Calculated properties

crystal & case & method & remark & result \\
\hline
gas-phase abstraction Co(tmeda)Cl2 + CH3 → Co(tmeda)Cl + CH3Cl & tmeda: tetramethylethylenediamine & ωB97X-D3(BJ) & - & activation entropy at 298 K and 1 bar (from separated reactants, triplet path) -159.8 J/(mol K); zero-point contribution to the activation enthalpy (from separated reactants, triplet path) 14.1 kJ/mol \\
addition reaction RuO$_4$ + HCHO → RuO$_2$(HCOO)(OH) in the gas phase & - & ωB97X-D3(BJ) & spin-contaminated & activation entropy at 298 K and 1 bar (from separated reactants, singlet path) -127.2 J/(mol K); zero-point contribution to the activation enthalpy (from separated reactants, singlet path) -7.9 kJ/mol \\
gas-phase proton-transfer reaction B(CH$_3$)$_3$ + HCl → BCl(CH$_3$)$_2$ + CH$_4$ & - & ωB97X-D3(BJ) & - & activation entropy at 298 K and 1 bar (from separated reactants, singlet path) -156.0 J/(mol K); zero-point contribution to the activation enthalpy (from separated reactants, singlet path) 7.3 kJ/mol \\
gas-phase protolysis MoO2Cl2 + (CH3)2NNH2 → MoO2(CH3N(CH3)NH)Cl + HCl & - & ωB97X-D3(BJ) & - & activation entropy at 298 K and 1 bar (from separated reactants, singlet path) -187.6 J/(mol K); zero-point contribution to the activation enthalpy (from separated reactants, singlet path) -6.7 kJ/mol \\
the gas-phase ligand exchange RuF5 + SiH2Cl2 → RuClF4 + SiH2ClF & - & ωB97X-D3(BJ) & - & activation entropy at 298 K and 1 bar (from separated reactants, quartet path) -178.1 J/(mol K); zero-point contribution to the activation enthalpy (from separated reactants, quartet path) 4.8 kJ/mol \\
gas-phase reaction Si(CH3)3(OCH3) + SiH(OSiH3)3 → SiH(CH3)3 + Si(OCH3)(OSiH3)3 & second reactant: a molecular model of a hydride; surface modeled: silica & ωB97X-D3(BJ) & - & activation entropy at 298 K and 1 bar (from separated reactants, singlet path) -213.2 J/(mol K); zero-point contribution to the activation enthalpy (from separated reactants, singlet path) 9.1 kJ/mol \\
the gas-phase abstraction Al(CH3)2Cl + Cl → Al(CH2)(CH3)Cl + HCl & - & ωB97X-D3(BJ) & - & activation entropy at 298 K and 1 bar (from separated reactants, doublet path) -120.7 J/(mol K); zero-point contribution to the activation enthalpy (from separated reactants, doublet path) -13.4 kJ/mol \\
the gas-phase protolysis MoF6 + N2H4 → Mo(NH2NH)F5 + HF & - & ωB97X-D3(BJ) & - & activation entropy at 298 K and 1 bar (from separated reactants, singlet path) -163.7 J/(mol K); zero-point contribution to the activation enthalpy (from separated reactants, singlet path) 2.4 kJ/mol \\